DFT results

Q: What does r2SCAN+rVV10 give for NaBa3Cl7 (space group P63)?
A: The net magnetic moment is 0.00 μB per atom.

Task: estimate the r2SCAN+rVV10 result for LiB₂CN (space group Pbcm).
Answer: net magnetic moment 0.00 μB per atom